Calculations on bis(cyclopentadienyl)dimethylhafnium adsorbed on a full inhibitor layer of butanethiol (bound by BuSH → C4H9* + S* + ½ H2; 2.7 per nm²), less one molecule per cell, on clean W(110) (1.48 nm² cell, gas at 10 Pa) with transition-state theory on rev-vdW-DF2//r²SCAN+rVV10 (remark: not checked against measurements; with estimated vibrations) yield a log10 of the equilibrium fractional coverage by the intact molecule, ignoring reactions (250 °C) of -4.3.
With r²SCAN+rVV10, we obtain for a Cl atom (bonded to Si and Co of the surface) of reacted SiMe2Cl2 (split into C2H6ClSi (on Co) and Cl (on Co and Si)) on bare CoSi2(111), ending in a Si-Co-Si trilayer (coverage 0.91 per nm²) (remark: other products may be lower) a bond length Cl-Si (to the surface) of 2.17 Å, a bond length Cl-Co (to the surface) of 2.39 Å and a height above the adsorbate-free surface's top heavy atom of 1.7 Å.
Calculations on a Ga atom (bonded to 4 O; 3.61 Å from the defect) at interstitial H (charge +1; as a hydroxyl; nearest metals Zn at 2.4 Å, Zn at 2.5 Å, In at 2.6 Å, Ga at 2.9 Å and In at 3.0 Å) in a-InGaZnO$_4$ model prepared by cooling at 3 K/ps with r2SCAN (remark: such values missed their lab check; a learned potential made the glass; includes a lasting rearrangement of the glass) yield a quadrupole coupling C_Q of ⁷¹Ga of 17.9 MHz and a field-gradient asymmetry η of 0.48.
Calculations on LiPt$_2$ (#227) (r2SCAN structure) with LAK + Boltzmann transport with a constant mean free path (remark: not checked against measurements) yield a transverse orbital magnetoresistance Δρ/ρ (averaged over three axes, with field times mean free path at 100 T nm) of 1.4 %, a transverse orbital magnetoresistance Δρ/ρ (averaged over three axes, with field times mean free path at 1000 T nm) of 37 %, a longitudinal orbital magnetoresistance Δρ/ρ (averaged over three axes, with field times mean free path at 100 T nm) of 0.67 % and a longitudinal orbital magnetoresistance Δρ/ρ (averaged over three axes, with field times mean free path at 1000 T nm) of 14 %.
Calculations on the fourth transition state in the aqueous cleavage of the Si-N bond of Si(NH2)3-NHSi(NH2)3 (a cluster model of silicon nitride) by water (helped by H3PO4) (3 further explicit waters, etchant at 1 mol/L, associative path; at this point: Si-N breaks) with ωB97M-V/SMD//B3LYP-D4 yield a Si-N Wiberg bond order (bond to the leaving group) of 0.05, an intrinsic atomic orbital charge on the central Si of 1.82 e and an intrinsic atomic orbital charge on the leaving N of -1.03 e.
Calculations on the reaction SiH2Cl2(g) + H* → SiH2Cl* + HCl(g) (exchange with a surface group; the two bonds swap partners) at a surface Ge atom on (110) face of germanium capped with hydrogen atoms (1.36 nm² cell) with ωB97M-V//r²SCAN+rVV10 (remark: not checked against measurements) yield an activation barrier (from the adsorbed state) of 2.48 eV, a transition-state energy (relative to the separated reactants) of 2.16 eV, a reverse barrier (from the adsorbed products) of 1.76 eV and an overall barrier (largest rise from any state to a later one, desorption included) of 2.48 eV.
Calculations on the reaction SiI* → I* + Si* on Si-terminated C49-TiSi2(021) (axes a < c < b) with rev-vdW-DF2 (remark: the barrier may be too low, as DFT didn't follow the whole path) yield a Si-I distance in the transition state (breaking bond) of 3.19 Å, a magnitude of the transition state's imaginary frequency (rigid slab) of 23 cm-1, a net Bader charge on the adsorbate in the transition state of -0.51 e and a zero-point correction to the forward barrier of -0.01 eV.
With r²SCAN+rVV10, we obtain for the band of the Si-H stretch of SiH bonded to three Ge (mixed with the Si-H stretch of SiH bonded to two Ge and Si; one mode per cell) on Si0.5Ge0.5(100)-(2×1), with one H on each dimer atom (1.2 nm² cell) (remark: not checked against measurements; this method's intensities are noisy on Si and Ge, and weak ones by twofold or more; one random arrangement of the alloy) an infrared intensity (per cell, field normal to the surface) of 2.5 km/mol.
With rev-vdW-DF2, we obtain for the reaction Ti(NH2)I* → Ti(NH2)* + I* on N/Ti-terminated TiN(100) a Ti-I distance in the transition state (breaking bond) of 4.59 Å, a magnitude of the transition state's imaginary frequency (rigid slab) of 38 cm-1, a net Bader charge on the adsorbate in the transition state of -0.26 e and a zero-point correction to the forward barrier of -0.02 eV.
With optB88-vdW//rev-vdW-DF2, we obtain for the reaction AlClI3* → AlI3* + Cl* on Al-terminated θ-CuAl2(001) (remark: the same calculation in rev-vdW-DF2 missed its lab check; an adsorbate has partly split; no saddle was found on the path; the top lies below the separated reactants or products) an energy of the proposed path's top above the adsorbed reactant of -0.07 eV.
With LAK on r²SCAN geometries, we obtain for an In atom (neighbours O at 2.08, 2.09, 2.10, 2.22 and 2.38 Å; nearest metal Ga at 2.92 Å; 2.24 Å from the defect) at an O vacancy (charge +1; the missing O was bonded to 2 In and 2 Ga; nearest metals Ga at 2.1 Å, In at 2.2 Å, In at 2.2 Å, Ga at 2.6 Å and Ga at 3.1 Å) in amorphous InGaO_x (In/Ga = 1/5) (remark: a learned potential made the glass; this form is never the stable one in HSE06) a net s spin on the atom (in its PAW sphere) of 0.042 electrons, a net p spin on the atom (in its PAW sphere) of 0.039 electrons and a net d spin on the atom (in its PAW sphere) of 0.011 electrons.
With HSE06 ΔSCF on r²SCAN+rVV10 geometries, we obtain for a C atom (in C4H11OSi; bonded to 2 H, O and C) of the adsorbed product of the step O-H* + SiMe3(OEt) → O-SiMe2(OEt)* + CH4 on silanol-terminated SiO$_2$ (α-cristobalite, (101) face) with 4.9 single ≡Si–OH sites per nm² (coverage 0.61 per nm²) (remark: not checked against measurements; the product may have lower forms) a core-level C 1s binding-energy shift (relative to C bonded to 2 H, O and C in gaseous SiMe3(OEt)) of 0.65 eV.
Calculations on the gas-phase electron-impact dissociative ionization e + IrO(OH) → IrO⁺ + OH + 2e with PBE0-D3(BJ)//ωB97X-D3(BJ) (remark: not checked against measurements) yield a thermochemical threshold energy at 0 K of 13.59 eV.
Calculations on the gas-phase reaction CH3C(O)OH + cyclo[OSiH2OSiH2] → CH3C(O)OSiH2OSiH2OH (second reactant: a molecular model of a siloxane ring of two Si; surface modeled: silica) with transition-state theory with Eckart tunneling on PBE0-D3(BJ)//ωB97X-D3(BJ) (remark: not checked against measurements; overstated, as the saddle lies below the reactants) yield a log10 of the rate constant in cm³ molecule⁻¹ s⁻¹ (100 °C, high-pressure limit) of -10.1, a log10 of the rate constant in cm³ molecule⁻¹ s⁻¹ (200 °C, high-pressure limit) of -11.0, a log10 of the rate constant in cm³ molecule⁻¹ s⁻¹ (300 °C, high-pressure limit) of -11.6 and a log10 of the rate constant in cm³ molecule⁻¹ s⁻¹ (400 °C, high-pressure limit) of -12.0.
Calculations on the gas-phase dissociation InH(NEtMe) → InH + NEtMe with B2GP-PLYP-D3(BJ)//ωB97X-D3(BJ) (remark: not checked against measurements) yield a bond dissociation energy at 0 K of 1.12 eV.
Calculations on an O atom (neighbours Ga at 1.87 Å (which has 4 O), Ga at 1.88 Å (3 O), In at 2.15 Å (5 O); 3.97 Å from the defect) at an O vacancy holding one H (charge 0; as H on metal; the missing O was bonded to 3 In and 1 Ga; nearest metals In at 2.1 Å, In at 2.4 Å, Ga at 2.6 Å, In at 3.0 Å and In at 3.0 Å) in amorphous 4:1:1 indium-gallium-zinc oxide with HSE06 on r²SCAN geometries (remark: not checked against measurements; a learned potential made the glass; this form is never the stable one in HSE06) yield an isotropic ¹⁷O hyperfine coupling of -44.8 MHz, a principal ¹⁷O hyperfine value (smallest in size) of -33.4 MHz, a principal ¹⁷O hyperfine value (middle in size) of -34.1 MHz and a principal ¹⁷O hyperfine value (largest in size) of -66.8 MHz.
With r²SCAN+rVV10, we obtain for dicarbonyl(cyclopentadienyl)(ethyl)ruthenium adsorbed on bare Mo(110) (1.12 nm² cell) a change in the cell's dipole moment on adsorption (positive if its positive end points outward) of 0.57 e Å, a change in work function on adsorption of -0.97 eV, a zero-point correction to the adsorption energy of -0.10 eV and a harmonic entropy of adsorption (250 °C, 1 bar) of -243 J/(mol K).
Calculations on amorphous indium gallium zinc oxide (In:Ga:Zn = 2:1:2 in atomic ratio) with interstitial hydrogen (161-atom sample no. 6, Fermi level at the conduction band minimum, against ½H2) with DD-PBE0 (remark: a learned potential made the glass; the activation energy is too high, to judge by measurements) yield a lowest formation energy plus long-range migration barrier (charge +1) of 0.62 eV.
Calculations on initially bare Cu(100), after adsorbing 23.7 H per nm² (1.01 nm² cell) with RPBE//r²SCAN+rVV10 (remark: a rebuilt layer, which a real surface needn't reach; r2SCAN+rVV10 missed its lab check on level shifts) yield a work function of 4.76 eV and a change in work function from the unmodified surface of 0.42 eV.
With HSE06 (relaxed in HSE06), we obtain for oxygen interstitial (O_i) in amorphous In-Zn oxide with In:Zn = 1:3 (at a site where it rests at charge 0 as a peroxide ion, with O bonded to Zn at 1.94 Å, Zn at 2.09 Å, In at 2.42 Å, and O bonded to Zn at 2.01 Å, In at 2.16 Å, Zn at 2.50 Å, Fermi level at the conduction band minimum, against ½O2) (remark: a learned potential made the glass; not checked against measurements, and a related check on crystals missed; one site in one model) a formation energy (charge 0) of 0.89 eV, a formation energy (charge -1) of 0.75 eV and a formation energy (charge -2) of 0.14 eV.
With r²SCAN+rVV10, we obtain for P42/nmc-phase ZrO$_2$ whose cation sites are 18.8% Sb and whose O sites are 4.69% vacant, the vacancies compensating the dopant (stress-free, one quasi-random Zr26Sb6O61 cell) (remark: the tetragonal cell is distorted, and is tetragonal only on average) a mean Born effective charge of Sb of 4.26 e, a mean Born effective charge of Zr of 5.45 e and a mean Born effective charge of O of -2.74 e.
Calculations on off-center substitutional Cl at the Si site in hafnium monosilicide (HfSi) (#62) with RPBE + defect scattering theory (remark: not checked against measurements; only the initial slope, as a whole at.% may add far less; spin-orbit coupling would change it) yield a residual resistivity in the dilute limit (averaged over directions) of 35.7 μΩ cm per at.%.
Calculations on aqueous [Ru(C2H3N3)(H2O)5]²⁺ (octahedral, singlet, ligand bound by 1 ring N, protonated at ring N; ligand, in any protonation state: 1,2,4-triazole) with ωB97M-V/SMD//B3LYP-D4 with no outer waters yield a HOMO energy of -8.166 eV, a LUMO energy (may be a diffuse state) of 0.428 eV, a continuum solvation energy of -823.2 kJ/mol and a dipole moment (about the center of mass) of 4.98 D.
With B2GP-PLYP-D3(BJ)//ωB97X-D3(BJ), we obtain for the gas-phase dissociative ionization e⁻ + C2F5Cl → CF3CFCl⁺ + F + 2 e⁻ (parent molecule: chloropentafluoroethane) (remark: this method's mean absolute error is over its lab check's limit) a thermochemical threshold energy at 0 K of 13.80 eV.
Calculations on the unimolecular decomposition of CoCl$_2$Br(g) to CoClBr(g) and Cl(g) with CCSD(T)//ωB97X-D3(BJ) (remark: not checked against measurements; some of this molecule's thresholds have a large triples correction) yield a bond dissociation energy at 0 K of 1.86 eV.
With CCSD(T)//ωB97X-D3(BJ), we obtain for the vapor-phase oxidative addition (OA) step RhCl(CO) + HCl → RhHCl$_2$(CO) (remark: the same calculation in ωB97M-V missed its lab check on transition metals' reaction enthalpies) a reaction enthalpy at 298 K of -100.6 kJ/mol.
With B2GP-PLYP-D3(BJ)//ωB97X-D3(BJ), we obtain for vapor-phase Rh(O$_2$CH)$_2$ splitting into neutral Rh(O$_2$CH) and O$_2$CH fragments (remark: not checked against measurements) a bond dissociation energy at 0 K of 4.02 eV.
With HSE06 on r²SCAN geometries, we obtain for an O atom (bonded to 3 In; 3.47 Å from the defect) at interstitial H (charge +1; as a hydroxyl; nearest metals In at 2.6 Å, In at 2.7 Å, In at 2.8 Å, Ga at 2.9 Å and In at 3.5 Å) in amorphous InGaO_x (In/Ga = 3/1) (remark: such values missed their lab check; a learned potential made the glass) a quadrupole coupling C_Q of ¹⁷O of 5.74 MHz.
Calculations on substitutional point defect Si_N in an unsupported h-BN monolayer with r²SCAN+rVV10 with spin–orbit coupling (remark: the conduction band edge is a weakly bound state; such values missed their lab check) yield a transition level below conduction band (+1/0) of 5.44 eV and a transition level below conduction band (0/-1) of 2.51 eV.
Calculations on the reaction Al(N(CH3)2)2* + ScI3* → Al(N(CH3)2)2I* + ScI2* on Al/Sc-terminated Al3Sc(111) with harmonic transition-state theory on optB88-vdW//rev-vdW-DF2 (remark: the same calculation in rev-vdW-DF2 missed its lab check on barriers) yield a log10 of the forward rate constant in s⁻¹ (200 °C, per site at unit coverages) of 1.5, a log10 of the forward rate constant in s⁻¹ (300 °C, per site at unit coverages) of 3.3, a log10 of the forward rate constant in s⁻¹ (400 °C, per site at unit coverages) of 4.5 and a log10 of the backward rate constant in s⁻¹ (300 °C, per site at unit coverages) of 12.3.
With r2SCAN, we obtain for H_i near the Si$_3$N$_4$/Al$_{0.25}$Ga$_{0.75}$N interface, both polar faces of Al$_{0.25}$Ga$_{0.75}$N (5.8 Å into the Al0.25Ga0.75N from interface 2, the N face, (000-1), of Al0.25Ga0.75N against Si3N4, bonded to 1 N at charge +1, bonded to 3 Al at charge -1) (remark: one site in one model; the H stays a proton, with its electrons on the stack's own atoms; its depth differs with its charge; the same calculation in HSE06 missed its lab check) an effective correlation energy U (charge 0) of -2.62 eV.
Calculations on gaseous SnHF⁻ (doublet, anion of: fluorohydridotin) with ωB97X-D3(BJ) yield a Hirshfeld charge on the Sn atom of -0.36 e, a Hirshfeld charge on the H atom of -0.21 e, a Hirshfeld charge on the F atom of -0.43 e, a Hirshfeld spin population on the Sn atom of 0.93, a Hirshfeld spin population on the H atom of 0.03 and a Hirshfeld spin population on the F atom of 0.04.